Simulation summary

We ran DFT-r2SCAN on the (100) surface of monoclinic HfO2 (space group P21/c) (10.0 Å film) and found that its ionization energy is 7.54 eV.
When a (10-11) slab of lanthanum yttriate (LaYO3) (space group R-3, no. 148) (9.8 Å thick layer) is calculated with DFT-r2SCAN, the ionization energy is 4.20 eV.